DFT results

DFT-PBEsol run on ordered Ge₀.₂₅Si₀.₇₅ (I4̄2d), uniaxially strained by -3% along [100] finished: average volume per atom = 20.4 Å^3/atom
BEEF-vdW run on FeCo2Mg4 (I4/mmm) finished: net magnetization = 0.57 Bohr magnetons per atom
GW (G0W0 from r2SCAN) run on 9R-ZnS (R3m) finished: calculated VBM–CBM gap = 3.64 eV [experimental value: ZnS (cubic, F-43m): band gap = 3.68 eV (298 K)]
DFT-r2SCAN run on beryllium mercury telluride Be₃HgTe₄ (P4̄3m), (110) in-plane biaxial strain of -1.5% (remark: doubtful) finished: static dielectric constant κ = 10.7